Crystal & Symmetry & System & Method & Result \\
\hline
beryllia & F$\bar{4}$3m & -1% biaxial strain parallel to (110) & GGA-PBEsol & strain-induced change in total energy 2.610 meV per atom; half-trace of the in-plane stress tensor (compression negative) -5.379 GPa \\
PdPtSn2S8 & P-1 & +1.2% biaxial strain in the (100) plane & rev-vdW-DF2 & strain-induced change in total energy 3.073 meV per atom; half-trace of the in-plane stress tensor (compression negative) 1.938 GPa \\
HgPbSe$_2$ & P$\bar{4}$m2 & +3% biaxial strain parallel to (110), zero out-of-plane strain & r²SCAN & strain-induced change in total energy 15.78 meV per atom; half-trace of the in-plane stress tensor (compression negative) 2.263 GPa \\
monoclinic aluminium niobate & - & -1% biaxial strain parallel to (001) & SOGGA & strain-induced change in total energy 3.239 meV per atom; half-trace of the in-plane stress tensor (compression negative) -4.116 GPa \\
CuInSSe & I212121 & -2.25% uniaxial strain along [001] & GGA-PBEsol & strain-induced change in total energy 1.445 meV per atom; σ (uniaxial, tension positive) -0.902 GPa \\
B2 RhAl & Pm-3m & -1% biaxial strain in the (111) plane & PET-OMat-S (machine-learned potential) & strain-induced change in total energy 3.113 meV per atom; half-trace of the in-plane stress tensor (compression negative) -3.761 GPa \\
ordered Cs$_{0.5}$K$_{0.5}$Br$_{0.5}$I$_{0.5}$ & R3m & under uniaxial strain of +1% in the [0001] direction & r²SCAN & strain-induced change in total energy 0.147 meV per atom; σ (uniaxial, tension positive) 0.103 GPa \\
cubic zinc sulphide & - & under uniaxial strain of +3% in the [110] direction & Stillinger-Weber (force field) & strain-induced change in total energy 3.452 meV per atom; σ (uniaxial, tension positive) 1.992 GPa \\
KTlTeSe$_4$ & Cm & +1.6% biaxial strain parallel to (001) & r²SCAN & strain-induced change in total energy 1.827 meV per atom; half-trace of the in-plane stress tensor (compression negative) 0.575 GPa \\
yttrium orthovanadate & I4$_1$/amd & -4.5% biaxial strain parallel to (001) & r²SCAN & strain-induced change in total energy 49.01 meV per atom; half-trace of the in-plane stress tensor (compression negative) -14.12 GPa \\
silicon ditelluride & Ibam & -0.75% biaxial strain parallel to (001) & DFT-LDA & strain-induced change in total energy 0.576 meV per atom; half-trace of the in-plane stress tensor (compression negative) -0.281 GPa \\
magnesium cyanamide & P6$_3$/mmc & +4.5% shear deformation between [1$\bar{1}$00] and [0001] & GGA-PBEsol & strain-induced change in total energy 0.238 meV per atom; shear stress τ 0.213 GPa \\